Simulation summary

[r2SCAN+D3(BJ)] C3H20N4O10 (#42), 1 GPa: longest distance from O to its first shell of neighbours = 1.287 Å, change in volume = -3.153 %
[r2SCAN+D3(BJ)] HfGeSeTe3 (#36), 4 GPa: lattice constant a = 3.861 Å, lattice constant b = 15.42 Å, lattice constant c = 10.36 Å, density = 7.676 g/cm³, mean distance to the nearest neighbour = 2.635 Å, shortest distance from Hf to its first shell of neighbours = 2.732 Å